Computed values

formula	symmetry	system	theory	remark	result
1T-HfSe2	P-3m1	sheet, 2 layers	r2SCAN+D3(BJ)	-	⟨dNN⟩ 2.664 Å; separation of the outermost nuclei along the surface normal 9.331 Å; average spacing between neighboring layers 6.224 Å
CrMnSe₂	P-3m1	(10-10) slab, film thickness 13.2 Å	PBE	not the ground state	⟨dNN⟩ 2.611 Å; extent of the slab's atomic coordinates along the surface normal 12.12 Å; shortest interatomic distance d_min 2.591 Å